First-principles data

At the HSE06 level, a (010) slab of orthorhombic SrPtZn in Pnma, No. 62 (slab thickness = 6.7 Å) (remark: doubtful) shows a work function Φ of 3.2 eV.